First-principles data

Hf2CSn in R-3m by r²SCAN => density of states within about 0.4 eV of the Fermi energy 0.428 states/eV per atom
In3AlPAs3 in Pm, Cd substituting for Al, 1 in 4 by HSE06 => calculated maximum gap around the Fermi energy 0.926 eV, calculated gap between the highest occupied and lowest unoccupied levels 0.000 eV
Cd4O2SeS in I-4 by r2SCANh => mixing enthalpy with respect to I-42d Cd2OS and I-42d Cd2OSe 2.529 meV/atom
Cd5HgS2Se4 in P3 by PBEsol => second-order elastic constant C13 39.70 GPa, second-order elastic constant C33 86.37 GPa, second-order elastic constant C44 13.22 GPa, ν_H 0.371
Ba3Sr3Ca in P6_3/m, (0001) surface, film 3.4 angstroms in thickness by HSE06 => density of states within about 0.2 eV of the Fermi energy 1.832 states/eV per atom
Rb2TeO2F4 in I4/m by HISS => calculated maximum gap around the Fermi energy 6.632 eV, calculated gap between the highest occupied and lowest unoccupied levels 6.632 eV
PtS2Cl2 in C2/m by HSE06+D3 => cell parameter a 13.84 Å, unit cell dimension b 3.584 Å, c-axis lattice parameter 4.314 Å, ρ 5.185 g/cm3, nearest-neighbor distance averaged over all atoms 2.212 Å, β (conventional cell) 98.72 degrees
YGa3Al2 in P-3m1, (11-20) surface, 11.3 Å film by PBEsol => surface energy per unit area 1.11 J/m^2
Ti2TaSb in P4_2/mmc, neutral titanium antisite on the antimony site, periodic cell with 32 atoms by PBEsol => density of states within about 0.4 eV of the Fermi energy 1.250 states/eV per atom
Mg3La3IrPd2 in P-62m, (10-10) surface, film 13.0 angstroms in thickness by PBEsol => nearest-neighbor distance averaged over all atoms 2.834 Å, extent of the slab's atomic coordinates along the surface normal 11.44 Å, minimum interatomic distance 2.703 Å
IrCo2AgAl4 in R-3m, (11-20) surface, film 4.2 angstroms in thickness by HSE06 => calculated electronic band gap 0.00 eV
TiNbWAl9 in Cm, niobium-site tantalum, sublattice concentration 1/5 by OFR2 (remark: doubtful: it includes the strain energy of another functional's geometry) => substitution energy 0.43 eV
BaCu2Al3 in P6/mmm, copper-site lithium, sublattice concentration 1/12 by SG4 => density of states within about 0.4 eV of the Fermi energy 0.367 states/eV per atom
InAl4P2As3 in I-4m2, neutral aluminum antisite on the arsenic site (next to 4 Al), periodic cell with 30 atoms by PBEsol (remark: doubtful: the moment doesn't fit the electron count, so bands are partly filled on this k-mesh) => calculated maximum gap around the Fermi energy 0.425 eV, calculated gap between the highest occupied and lowest unoccupied levels 0.000 eV
Ba2LaTaO6 in R-3, Cs substituting for Ba, 12.5% Cs by r²SCAN => M_tot per cell 1 μB, largest atomic spin magnetic moment 0.066 μB
La2Ir4CuSi3 in P-4m2, neutral vacancy on the iridium sublattice (site 1 of 3), relative to the pure elements, supercell of 30 atoms by PBEsol => defect formation energy 2.78 eV